Computed values

formula; system; functional; top of the slab's occupied states referenced to vacuum before the step [eV]; vacuum-referenced LUMO level of the slab prior to the reaction [eV]; vacuum-aligned highest occupied eigenvalue of the slab in the final state without any gas-phase product [eV]; vacuum-referenced LUMO level of the slab after the step and desorption of any gaseous product [eV]
SiO2(101) (α-cristobalite, 4.9 single silanols/nm²); reaction O-H* + Al(NMe2)3 → O-Al(NMe2)2* + HNMe2 (first ligand exchange), 1.63 nm² supercell; r²SCAN+rVV10; -8.31; -1.60; -5.25; -1.12